Calculated properties

P63mc phase of GaN incorporating 1.2×10²¹ Cl atoms per cm³ in place of 2.78% of its N atoms, periodic array of neutral dopants, at the undoped r2SCAN lattice, no spin-orbit coupling; HSE06 on r²SCAN geometries (remark: this method missed its lab check); calculated change in Eg on adding as many electrons to the undoped host in jellium: -0.230 eV; optical gap widening in a charged cell of the undoped host with as many extra electrons and a uniform positive background: 1.982 eV; m*_opt (undoped host + jellium, same electron concentration): 0.557 m_e; unscreened plasma energy Ep of the undoped host with an equal conduction-electron density on a uniform positive background: 2.46 eV
SiGe (space group F-43m) doped with 3.7×10²⁰ cm⁻³ Be occupying 1.56% of the Si sublattice, ordered alloy, periodic array of neutral dopants, at the undoped r2SCAN lattice, no spin-orbit coupling; LAK on r²SCAN geometries (remark: the same calculation in HSE06 missed its lab check); calculated shift in band-gap energy when the undoped host is given as many holes, balanced by a uniform negative background charge: 0.015 eV; optical effective mass for the same hole doping modelled by a uniform neutralising background instead of dopants: 0.335 m_e; unscreened ħω_p (undoped host, same hole concentration in jellium): 1.74 eV
SiGe (F-43m) with Zn on 6.25% of the Ge sites (1.5×10²¹ cm⁻³), ordered alloy, periodic array of neutral dopants, at the undoped r2SCAN lattice, no spin-orbit coupling; LAK on r²SCAN geometries (remark: the same calculation in HSE06 missed its lab check); calculated shift in band-gap energy when the undoped host is given as many holes, balanced by a uniform negative background charge: 0.059 eV; optical effective mass for the same hole doping modelled by a uniform neutralising background instead of dopants: 0.410 m_e; unscreened ħω_p (undoped host, same hole concentration in jellium): 3.14 eV
InGaZnO4 (R3m) with Te on 11.1% of the In sites (1.4×10²¹ cm⁻³), crystal with Ga and Zn in separate layers, periodic array of neutral dopants, at the undoped r2SCAN lattice, site symmetry m, no spin-orbit coupling; r2SCAN meta-GGA (remark: the same calculation in HSE06 missed its lab check; another form is close in energy, and other methods may prefer it); calculated change in Eg on adding as many electrons to the undoped host in jellium: -0.002 eV; optical gap widening in a charged cell of the undoped host with as many extra electrons and a uniform positive background: 1.355 eV; m*_opt (undoped host + jellium, same electron concentration): 0.465 m_e; unscreened plasma energy Ep of the undoped host with an equal conduction-electron density on a uniform positive background: 2.01 eV
ZnTe (F-43m) with Cl on 3.12% of the Te sites (5.6×10²⁰ cm⁻³), periodic array of neutral dopants, at the undoped r2SCAN+rVV10 lattice, no spin-orbit coupling; TASK on r²SCAN geometries (remark: the same calculation in HSE06 missed its lab check); calculated change in Eg on adding as many electrons to the undoped host in jellium: -0.024 eV; optical gap widening in a charged cell of the undoped host with as many extra electrons and a uniform positive background: 0.506 eV; m*_opt (undoped host + jellium, same electron concentration): 0.269 m_e; unscreened plasma energy Ep of the undoped host with an equal conduction-electron density on a uniform positive background: 1.69 eV
CdTe (space group F-43m) doped with 2.3×10²⁰ cm⁻³ Li occupying 1.56% of the Cd sublattice, periodic array of neutral dopants, at the undoped r2SCAN+rVV10 lattice, no spin-orbit coupling; r2SCAN meta-GGA (remark: the same calculation in HSE06 missed its lab check); calculated shift in band-gap energy when the undoped host is given as many holes, balanced by a uniform negative background charge: 0.007 eV; shift of the absorption edge to higher energy in the dopant-free host with the same number of holes in jellium: 0.168 eV; optical effective mass for the same hole doping modelled by a uniform neutralising background instead of dopants: 0.601 m_e; unscreened ħω_p (undoped host, same hole concentration in jellium): 0.720 eV
As-substituted SnO2 (P42/mnm, 2.08% of the Sn sublattice, dopant concentration 5.7×10²⁰ cm⁻³), periodic array of neutral dopants, at the undoped r2SCAN lattice, no spin-orbit coupling; TASK on r²SCAN geometries (remark: the same calculation in HSE06 missed its lab check); calculated change in Eg on adding as many electrons to the undoped host in jellium: -0.010 eV; optical gap widening in a charged cell of the undoped host with as many extra electrons and a uniform positive background: 0.949 eV; m*_opt (undoped host + jellium, same electron concentration): 0.357 m_e; unscreened plasma energy Ep of the undoped host with an equal conduction-electron density on a uniform positive background: 1.49 eV
Si3Ge (P-4m2) with B on 1.04% of the Si sites (3.8×10²⁰ cm⁻³), ordered alloy, periodic array of neutral dopants, site beside 4 Si, at the undoped r2SCAN lattice, site symmetry -42m, no spin-orbit coupling; r2SCAN meta-GGA (remark: the same calculation in HSE06 missed its lab check; another form is close in energy, and other methods may prefer it); calculated shift in band-gap energy when the undoped host is given as many holes, balanced by a uniform negative background charge: 0.008 eV; optical effective mass for the same hole doping modelled by a uniform neutralising background instead of dopants: 0.324 m_e; unscreened ħω_p (undoped host, same hole concentration in jellium): 1.27 eV